Crystal, System, Theory, Remark, Result
"TiN(111), with a full layer of O in the places of the next N, and H on one O in three, carrying the product of O-H* + Ru(acac)2(CO)2 → O-Ru(acac)(CO)2* + Hacac", "H2 adsorbed, 1.62 nm² cell", transition-state theory on r²SCAN+rVV10, not checked against measurements; the precursor's own reaction is doubtful, log10 of the prefactor of molecular desorption in s⁻¹ at 250 °C 12.6; log10 k_des (k_des in s⁻¹) for desorption of the intact molecule at 150 °C 12.9; log10 k_des (k_des in s⁻¹) for desorption of the intact molecule at 250 °C 12.9; log10 k_des (k_des in s⁻¹) for desorption of the intact molecule at 350 °C 12.8; log10 k_des (k_des in s⁻¹) for desorption of the intact molecule at 450 °C 12.8
clean copper (110) surface, "tricarbonyl(trimethylenemethane)ruthenium adsorbed on a full inhibitor layer of (dimethylamino)trimethylsilane (bound by SiMe3(NMe2) → SiC5H14N* + ½ H2; 1.9 per nm²), less one molecule per cell,, 1.08 nm² cell, gas at 10 Pa", transition-state theory on r²SCAN+rVV10, not checked against measurements; with estimated vibrations, "lg θ_eq for molecular adsorption at 250 °C, with no reactions considered 0.0"